First-principles data

formula & space group & case & functional & electron work function [eV] \\
\hline
LiIr4Al3 (100) & I4/mmm, No. 139 & - & r²SCAN+rVV10 & 4.9 \\
TaIr7 (113) & P4/mmm, No. 123 & - & r2SCAN & 5.2 \\
Fe2Ga3 & P-3m1 & (11-20) surface & r2SCAN & 4.6 \\
LaCo2B2C (114) & I4/mmm, No. 139 & - & r²SCAN+rVV10 & 3.5 \\
Ti2CoAl3 (02-21) & R-3m, No. 166 & - & r2SCAN & 4.3 \\
Ta5Hg (001) & C2/m, No. 12 & - & r2SCAN & 4.9 \\
Sr2BeSb2 (001) & Pmmn, No. 59 & - & r²SCAN+rVV10 & 3.6 \\
AgBi2Te4 (0001) & P-3m1, No. 164 & - & r²SCAN+rVV10 & 5.1 \\
Ho3Ga5 & Cmcm & (113) surface & r2SCAN & 3.9 \\
TiMnCo (101) & Cmcm, No. 63 & - & r2SCAN & 4.2 \\
Zr3Os3BP2 (10-10) & P-62m, No. 189 & - & PBEsol & 3.9 \\
LiIrIn2 (110) & Fm-3m, No. 225 & - & r²SCAN+rVV10 & 4.3 \\
Nb5WOs2 (11-23) & R-3m, No. 166 & - & r2SCAN & 4.0 \\
HfHg2B & P-3m1 & (0001) surface & r2SCAN & 4.6 \\
Zr3In (211) & Pm-3n, No. 223 & - & r2SCAN & 3.7 \\
WMo2Ni3Pd3 (001) & Pmmn, No. 59 & spin-unpolarized & r2SCAN & 5.1 \\
Mg2CuZn3 (11-20) & P6_3/mmc, No. 194 & - & r2SCAN & 4.3 \\
Si3O3N2 & Ima2 & (110) surface & r2SCAN & 6.7 \\
dizirconium carbide (01-13) & P-3m1, No. 164 & - & r²SCAN+rVV10 & 3.4 \\
Ti10GaSb6 (10-10) & P-31m, No. 162 & - & r2SCAN & 4.3 \\
Hf2ZrSi2 & P4/mbm & (211) surface & r2SCAN & 3.8 \\
YHf2Au7 (110) & P4/mmm, No. 123 & - & r2SCAN & 4.2 \\
Ni2Pt7 & Immm & (015) surface & r2SCAN & 5.2 \\
L12 FePd3 & Pm-3m & (221) surface & r2SCAN & 4.7 \\